Computed values

compound & symmetry & system & theory & remark & result \\
\hline
single Al adatom on the mixed Al/Li-terminated (111) surface of L1_2-Al$_{3}$Li & - & lowest-energy surface reconstruction found within the (1×1) cell & RPBE & not checked against measurements; its lowest form is Al on Li's site plus Li adatom; this form of the face wouldn't be stable in equilibrium & effective formation energy (stoichiometric bulk reference, 300 °C) 0.43 eV \\
HfSi$_{2}$ (hafnium disilicide) & Cmcm & complex of one Si atom on an Hf site and one Hf vacancy & r2SCAN & this method missed its lab check on diffusion in compounds & effective E$_{f}$ of the defect in stoichiometric material at 300 °C 2.33 eV \\
single Al adatom on the mixed Al/Zr-terminated (100) surface of L1_2-Al$_{3}$Zr & - & lowest-energy termination, no surface reconstruction & r2SCAN & not checked against measurements & effective formation energy (stoichiometric bulk reference, 300 °C) 1.11 eV \\
silicon vacancy defect at the (010)-oriented surface of CrB-type YSi terminated by yttrium atoms & - & lowest-energy termination, no surface reconstruction & RPBE & not checked against measurements; uses lower magnetic states in which it wasn't relaxed; this ideal face wouldn't be stable in equilibrium & effective formation energy (stoichiometric bulk reference, 300 °C) 1.57 eV \\
single silicon adatom on the silicon-terminated (100) face of MnP-structured PdSi & - & ideal bulk termination & RPBE & not checked against measurements; another, rearranged cut of this plane is lower; this ideal face wouldn't be stable in equilibrium & effective formation energy (stoichiometric bulk reference, 300 °C) -0.70 eV \\
the Ni adatom on Si-terminated fluorite NiSi2(111) & - & ideal cut, lowest-energy termination & r2SCAN & not checked against measurements; which defect holds an off-stoichiometry is unsure; this ideal face wouldn't be stable in equilibrium & effective formation energy (stoichiometric bulk reference, 300 °C) 1.54 eV \\
Al surface vacancy on Al$_{4}$Ca(101) (I4/mmm, Al-terminated) & - & lowest-energy termination, no surface reconstruction & RPBE & not checked against measurements; this ideal face wouldn't be stable in equilibrium & effective formation energy (stoichiometric bulk reference, 300 °C) 0.43 eV \\
vacant Si site on the Pd/Si-terminated (0001) facet of Pd$_{2}$Si (structure type Fe$_{2}$P) & - & lowest-energy termination, no surface reconstruction & RPBE & not checked against measurements; the crystal distorts easily, so it may depend on the cell & effective formation energy (stoichiometric bulk reference, 300 °C) 0.66 eV \\